Simulation summary

Os diffusing by the vacancy mechanism in tungsten (W) [Pm-3n] (on the W sublattice, in a pair with one W vacancy) was studied in RPBE on r2SCAN geometries (remark: not checked against measurements), where its Em (3D) equals 3.37 eV, its peak energy of the highest impurity–vacancy exchange step, measured from the most strongly bound impurity–vacancy pair equals 3.37 eV and its binding energy of the solute–vacancy pair (positive values mean binding) equals 0.22 eV.
a substitutional Sc impurity at a lattice site 4.6 Å beneath the (111) surface of Pt was studied in r2SCAN+rVV10 on rescaled rev-vdW-DF2 geometries (remark: the same calculation in rev-vdW-DF2 missed its lab check on pure metals), where its Sc_Pt defect formation energy with chemical potentials from solid Sc and solid Pt equals -4.55 eV.
Within optB88-vdW//rev-vdW-DF2, the reaction MoO2(acac)2(g) + 3 HCOOH(g) → Mo(s) + 2 CH2CCHC(CH2)OH(g) + 3 CO2(g) + 4 H2O(g) (acac: acetylacetonate) (remark: this method missed its lab check, putting depositions too far uphill) is found to have an electronic reaction energy ΔEr of 5.59 eV, a ΔG at 200 °C with each gas at 1 bar of 1.72 eV, a ΔG at 300 °C with each gas at 1 bar of 0.97 eV and a ΔG at 400 °C with each gas at 1 bar of 0.22 eV.
N on O's site next to N on O's site in monoclinic HfO2 [P21/c] (on the O site with 3 Hf neighbours at a mean 2.08 Å and the O site with 3 Hf neighbours at a mean 2.08 Å, net spin 2 μB at charge +2 and 1 μB at charge +1) was studied in r2SCAN + one-dimensional multiphonon theory with HSE06 coupling (remark: the spin is unsure; other routes probably dominate; depends on where the coupling is taken; such values missed their lab check badly, and real capture can be far faster), where its direct multiphonon-emission cross section for conduction-band electron capture at 300 K, q = +2 equals 6.1e-23 cm².
An O atom (bonded to 4 Zn; 3.72 Å from the defect) at an O vacancy (charge +2; the missing O was bonded to 3 Ga; nearest metals Ga at 1.8 Å, Ga at 1.8 Å, Ga at 2.3 Å, Zn at 3.3 Å and Zn at 3.4 Å) in amorphous Ga-Zn oxide (Ga:Zn = 1:1) was studied in HSE06 on r2SCAN geometries (remark: such values missed their lab check; a learned potential made the glass; includes a lasting rearrangement of the glass), where its C_Q(¹⁷O) equals 2.96 MHz.
the reaction N2H4* → NH2NH* + H* on Rh(211) precovered with 1.7 (MeCp) per nm² (1.78 nm² cell) was studied in r2SCAN+rVV10//rev-vdW-DF2 (remark: the same calculation in rev-vdW-DF2 missed its lab check on clean surfaces' barriers; the layer has a lower arrangement that the search missed; the slab's lower magnetic state isn't used), where its activation energy (Ea) relative to the adsorbed reactant state equals 0.70 eV and its reverse activation barrier from the separately adsorbed products equals 1.20 eV.
La_Ru in a Ru(0001)/amorphous Al2O3/Ru(0001) structure (electrode termination layer at interface 1, bonded to 1 O and 9 Ru atoms, sheet density 10.5×10¹³/cm²) was studied in HSE06 (remark: one site in one model; run without spin; only its sign was checked against measurements), where its change in n-type Schottky barrier height, ΔSBH_n (positive with rising EWF) equals 0.18 eV.
A Si atom (bonded to 3 H and Si, and to O of the surface) of intact adsorbed Si2H6 on hydroxyl-covered wurtzite-type ZnO(0001) bearing 5.6 bridge-bonded OH groups per square nanometer (θ = 0.92 nm⁻²) was studied in HSE06 ΔSCF on r2SCAN+rVV10 geometries (remark: not checked against measurements; the slab has an unscreened polarization field; at best metastable, as a reacted form is lower; a bond of the surface opens), where its Si 2p3/2 binding energy shift relative to Si bonded to 3 H and Si in gas-phase Si2H6 equals -2.29 eV.
Within HSE06 at r2SCAN's lattice, interstitial H next to interstitial H in zinc-blende InP [F-43m] (charge 0, D2d symmetry, local vibrational mode: the 2nd highest of 3, mainly a rattling of the whole H2 molecule, 2-fold degenerate) is found to have a harmonic frequency calculated in the 64-atom host supercell with one k-point of 708 1/cm.
BP (F-43m) with Si on 1.56% of the B sites (6.7×10²⁰ cm⁻³) (periodic array of neutral dopants, at the undoped r2SCAN lattice, no spin-orbit coupling) was studied in HSE06 on r2SCAN geometries (remark: this method missed its lab check), where its calculated change in Eg with doping (host-like valence edge to host-like conduction edge) equals -0.066 eV.
Within ωB97M-V/C-PCM//B3LYP-D4, Hf–O bond cleavage of the Hf(OH)3–OZr(OH)3 cluster (a doped/mixed HfO2 model) by HF2⁻ in water (3 additional explicit waters, etchant concentration 1 mol/L, via initial coordination of the entering group to the metal) (remark: this method missed its lab check; the metal has fewer neighbors than in many solids, so may react far more easily than its film; the metal may hold too few waters; ωB97M-V's barriers on metals are below measured ones; forms with a further bridge, which can be much lower, were left out) is found to have an effective activation Gibbs energy at 25 °C (maximum rise above the lowest preceding minimum, reactants included) of 50.6 kJ mol⁻¹ and a lg(k/s⁻¹) per bond from Eyring theory at 25 °C and c(etchant) = 1 mol/L of 3.9.
Within r2SCAN on HSE06 geometries, Mg on Al's site next to N on O's site in theta-Al2O3 [C2/m] (charge +1, spin 1/2, on the O site with 3 Al at a mean 1.83 Å and the Al site with 6 O at a mean 1.93 Å, about C1 symmetry, nucleus: Mg with 5 O at 1.94 to 2.08 Å, part of the defect, 2.75 Å from the atom with the most spin) (remark: the isotropic part lacks core polarization) is found to have an isotropic HFCC of magnesium-25 of 0.22 MHz and an anisotropic ²⁵Mg hyperfine coupling constant b (A∥ = a + 2b) of -0.32 MHz.
Within PBEsol on HSE06 geometries, a Si dangling bond (backed by three O) with added OH (charge 0; 4.5 Å into the amorphous SiO2 from the interface; nearest its centre are O at 0.5 Å, H at 1.0 Å and Si at 1.3 Å) in a stack of SiO2 on Si(110) (remark: atoms' shifts narrowly missed their lab check; one small model of the interface) is found to have a defect-induced initial-state O 1s CLS of a single atom at 4.2 Å from the centre of the defect of -0.07 eV.
The band of the bend of NH bonded to three Al (the 4th highest in wavenumber of 4 such; one mode per cell) at the reacting site after the step N-H* + HfCl4 → N-HfCl3* + HCl on AlN(10-10), with one NH2 on each top Al and one H on each top N (0.9 nm² cell) was studied in PBEsol (remark: the product may have lower forms), where its ν̃_harm equals 907 1/cm.
The band of the Si-N stretch of NH2 bonded to Si (3 modes per cell) on β-Si3N4(10-10) functionalized with NH2 at 4.5/nm² and NH at 4.5/nm² (cell area 1.3 nm²) was studied in rev-vdW-DF2, where its mean bond distance of the stretching bonds equals 1.742 Å.
Within HSE06, a Sc-for-B substitution (ScB) in cubic boron arsenide (lowest-energy configuration for each charge state) (remark: a charge isn't stable at this strain; not checked against measurements) is found to have a (+1/0) transition level above the valence band maximum under -2% biaxial (001) in-plane strain, for the lowest-energy orientation of -0.016 eV and a (+1/0) transition level above the valence band maximum under +2% biaxial (001) in-plane strain, for the lowest-energy orientation of -0.011 eV.
A surface F atom (bonded to Si of the adsorbate; 0.1 Å above the adsorbate-free surface's top heavy atom) beside reacted Si2H6 (split into H4Si (with no bond to the surface) and FH2Si (with F from the slab, on Si)) on silicon (100) surface in the 2×1 reconstruction with one fluorine atom bonded to each dimer atom (θ = 0.85 nm⁻²) was studied in r2SCAN+rVV10 (remark: other products may be lower), where its r(F_surf–Si_ads) equals 1.61 Å.
Within r2SCAN+rVV10, initially bare cubic TaN(100), after replacing 10.4 N per nm² by 2 O each (0.77 nm² cell) (remark: a rebuilt layer, which a real surface needn't reach; r2SCAN+rVV10's magnetism here may be an artefact; the slab may be too thin; the starting surface has a lower form) is found to have a number of back bonds broken in the simulation cell of 7.
Within HSE06 on r2SCAN+rVV10 geometries, layered hexagonal (held flat) AlN with Zn on 16.7% of the cation sites and Zr on 16.7% of the cation sites (clamped to the wurtzite phase's (0001) plane at +3% biaxial strain, one quasi-random Al32Zn8Zr8N48 cell) (remark: not checked against measurements) is found to have an E_VBM − E_VBM(wurtzite film), aligned at the anions of 0.72 eV and a ΔEc (conduction-band edge minus that of the wurtzite film, anion-referenced) of -0.48 eV.
S diffusion along the Σ11 (113)[1-10] symmetric tilt grain boundary in fcc Au was studied in r2SCAN (remark: this method missed its lab check), where its E_seg relative to the most stable bulk Au site (negative = bound) equals -0.30 eV.
Within r2SCAN with HSE06 band edges, a Gd-for-Zr substitution (GdZr) in monoclinic zirconia (remark: a further charge may be stable; this method missed its lab check) is found to have a most positive thermodynamically stable charge state of 1 e and a lowest stable defect charge state of -1 e.
a perovskite cell of 8 KTaO3 units with 4 of its potassium atoms replaced by sodium (one quasi-random cell, stress-free, space group Pmm2) was studied in HSE06 on r2SCAN+rVV10 geometries (remark: not checked against measurements; functionals give different space groups), where its calculated bandgap energy equals 3.7 eV.
Cl substituting for Mo at the coincidence interface of tetragonal MoSi2(110) with N-terminated WC-type TaN(0001) (one solute atom per 0.71 nm², matched at 4:9 surface cells, rotated by 0.1°, TaN strained by 2.8% and 2.5%) was studied in r2SCAN (remark: this method missed its lab check; an idealized interface, with no sites tried inside the TaN; may depend strongly on the coverage; the fracture surfaces are metastable; the host has moments that may be an artifact), where its effect of solute on work of separation, per solute atom, Rice-Wang (positive = cohesion-enhancing, negative = embrittling), TaN-side fracture surface carrying the solute equals -6.12 eV and its ΔW_sep/A, solute on the TaN fracture surface equals -1.38 J/m^2.
BCl3 adsorbed on bare Ge(111), with adatoms and rest atoms (2×2) (coverage 0.60 per nm², intact) was studied in HSE06-D3//r2SCAN+rVV10 (remark: the same calculation in r2SCAN+rVV10 missed its lab check; at best metastable, as a reacted form is lower in r2SCAN+rVV10), where its binding energy to the surface (negative if bound) equals -1.19 eV.